r2SCAN+rVV10 gives the (11-20) surface of GeClF3 (space group R3m) (against: InP) an ionization potential (same functional as the slab calculation) of 8.97 eV and an electron affinity (EA) from the exchange-correlation functional used for the slab of 3.75 eV.
r2SCAN+rVV10 gives the (100) face of ordered Ga₀.₅Al₀.₅P (space group No. 115) an ionization potential (same functional as the slab calculation) of 5.75 eV and an electron affinity (EA) from the exchange-correlation functional used for the slab of 3.90 eV.
r2SCAN+rVV10 gives the (101) face of Ba₂N₂Zn (space group No. 139) an ionization potential (same functional as the slab calculation) of 1.71 eV and an electron affinity (EA) from the exchange-correlation functional used for the slab of 1.04 eV.
DFT-r2SCAN predicts that the (111) face of AlCu₂O₄Sc (space group No. 12) has an ionization potential (same functional as the slab calculation) of 4.60 eV and an electron affinity (EA) from the exchange-correlation functional used for the slab of 2.32 eV.
r2SCAN+rVV10 gives the (001) surface of MgIn2O2Cl4 (space group C2/m) (against: CdTe) an ionization potential (same functional as the slab calculation) of 8.32 eV and an electron affinity (EA) from the exchange-correlation functional used for the slab of 4.50 eV.
r2SCAN+rVV10 gives the (101̄0) face of F₆Li₂Pb (space group No. 162) an ionization potential (same functional as the slab calculation) of 9.36 eV and an electron affinity (EA) from the exchange-correlation functional used for the slab of 5.44 eV.
DFT-r2SCAN predicts that the (100) surface of Th3O4NF (space group Imm2) has an ionization potential (same functional as the slab calculation) of 4.09 eV and an electron affinity (EA) from the exchange-correlation functional used for the slab of 0.33 eV.
r2SCAN+rVV10 gives the (110) surface of Cs2NaBiCl6 (space group Fm-3m) (against: GaAs) an ionization potential (same functional as the slab calculation) of 7.01 eV and an electron affinity (EA) from the exchange-correlation functional used for the slab of 2.84 eV.
r2SCAN+rVV10 predicts that the (112̄0) face of AlCOSc (space group No. 156) has an ionization potential (same functional as the slab calculation) of 4.30 eV and an electron affinity (EA) from the exchange-correlation functional used for the slab of 2.86 eV.
r2SCAN+rVV10 gives the (0001) surface of Ca3O2(OH)2 (space group R-3m) an ionization potential (same functional as the slab calculation) of 4.38 eV and an electron affinity (EA) from the exchange-correlation functional used for the slab of -0.45 eV.
r2SCAN+rVV10 gives the (110) face of chalcopyrite P₂SiZn an ionization potential (same functional as the slab calculation) of 5.64 eV and an electron affinity (EA) from the exchange-correlation functional used for the slab of 4.14 eV.
r2SCAN+rVV10 predicts that the (110) surface of CuInTe2 (space group I-42d) (against: TiO2) has an ionization potential (same functional as the slab calculation) of 4.77 eV and an electron affinity (EA) from the exchange-correlation functional used for the slab of 4.31 eV.
r2SCAN+rVV10 predicts that the (101̄4) face of geikielite (MgO₃Ti) (space group No. 148) (against: Si) has an ionization potential (same functional as the slab calculation) of 7.68 eV and an electron affinity (EA) from the exchange-correlation functional used for the slab of 3.62 eV.
DFT-r2SCAN gives the (0001) face of GaO₂Tl (space group No. 155) an ionization potential (same functional as the slab calculation) of 5.62 eV and an electron affinity (EA) from the exchange-correlation functional used for the slab of 2.65 eV.
r2SCAN+rVV10 gives the (101̄0) face of AlAsGaP (space group No. 156) (atoms: as cut) an ionization potential (same functional as the slab calculation) of 5.11 eV and an electron affinity (EA) from the exchange-correlation functional used for the slab of 3.59 eV.
DFT-r2SCAN gives the (112̄0) face of AlO₃Sc (space group No. 161) (against: InP) an ionization potential (same functional as the slab calculation) of 7.33 eV and an electron affinity (EA) from the exchange-correlation functional used for the slab of 2.07 eV.
r2SCAN+rVV10 gives the (10-10) surface of NaSrAs (space group P-62m) an ionization potential (same functional as the slab calculation) of 2.83 eV and an electron affinity (EA) from the exchange-correlation functional used for the slab of 1.36 eV.
DFT-r2SCAN predicts that the (110) face of sinoite (N₂OSi₂) has an ionization potential (same functional as the slab calculation) of 7.08 eV and an electron affinity (EA) from the exchange-correlation functional used for the slab of 1.50 eV.
r2SCAN+rVV10 gives the (21̄1̄2) face of LaO₆SbTi (space group No. 149) (against: Si) an ionization potential (same functional as the slab calculation) of 7.62 eV and an electron affinity (EA) from the exchange-correlation functional used for the slab of 4.14 eV.